{"compound": "HgTi₂IBr₃", "space_group": "Cm, no. 8", "method": "rVV10", "remark": "doubtful: it includes the strain energy of another functional's geometry", "energy of mixing from Ti2HgBr4 and Ti2HgI4 in the C2/m structure [meV/atom]": 0.707}